First-principles data

[PET-OMat-S (machine-learned potential)] Cu8Ga in I4/mmm: bulk modulus K = 134 GPa
[PET-OMat-S (machine-learned potential)] ordered HfTa0.5Nb0.5Si0.75Ge0.25 in C2: bulk modulus K = 157 GPa